Computed values

Crystal & Case & Method & Remark & S-H bond length (charge state 0) [Å] & Harmonic S-H stretch wavenumber (charge state 0) [cm-1] & Anharmonic S-H stretch wavenumber (charge state 0) [cm-1] & Harmonic S-D stretch wavenumber (charge state 0) [cm-1] & Anharmonic S-D stretch wavenumber (charge state 0) [cm-1] \\
\hline
Ge_2O≡Ge• dangling bond with added SH, near the Al$_2$O$_3$/Ge(001) interface & 0.8 Å deep in Ge, interface 1, top Al$_2$O$_3$/Ge(001) interface & r²SCAN & one site in one model; this method missed its lab check & 1.349 & 2612 & 2503 & 1875 & 1819 \\
a Si dangling bond (backed by three Si) with added SH near the interface of Si2N2O on Si(001) & 1.0 Å into the Si from interface 2 & r²SCAN & one site in one model; its depth differs with its charge; this method missed its lab check & 1.338 & 2690 & 2590 & 1931 & 1880 \\